DFT results

Compound  Space group  System  Theory  Remark  Result
gallium(III) nitride  -  cadmium–lithium complex (CdGa–LiGa)  HSE  the host may rearrange around Cd_Ga–Li_Ga(+1)  binding energy for Cd$_{Ga}$ (q = 0) + Li$_{Ga}$ (q = +1) -> (Cd$_{Ga}$–Li$_{Ga}$) (q = +1) (isolated defects minus complex) 1.12 eV
corundum (aluminium oxide)  -  chlorine–fluorine complex (ClO–FO)  HSE  a lower state of Cl_O–F_O(+3) may be missing  binding energy for Fermi level at the valence band maximum (isolated defects minus complex) 0.25 eV
monoclinic ZrO2  P21/c  La on Zr's site next to Nb on Zr's site  r²SCAN  -  binding energy for La$_{Zr}$ (q = -1) + Nb$_{Zr}$ (q = +1) -> (La$_{Zr}$–Nb$_{Zr}$) (q = 0) (isolated defects minus complex) 0.31 eV; binding energy for La$_{Zr}$ (q = -1) + Nb$_{Zr}$ (q = 0) -> (La$_{Zr}$–Nb$_{Zr}$) (q = -1) (isolated defects minus complex) 0.14 eV; binding energy for La$_{Zr}$ (q = -1) + Nb$_{Zr}$ (q = -1) -> (La$_{Zr}$–Nb$_{Zr}$) (q = -2) (isolated defects minus complex) -0.03 eV
diamond-cubic Ge  Fd-3m  P on Ge's site next to Si on Ge's site  HSE  -  binding energy for Fermi level at the valence band maximum (isolated defects minus complex) 0.01 eV; binding energy for Fermi level in the middle of the gap (isolated defects minus complex) 0.01 eV; binding energy for Fermi level at the conduction band minimum (isolated defects minus complex) 0.01 eV; binding energy for neutral pair from neutral constituents (isolated defects minus complex) 0.01 eV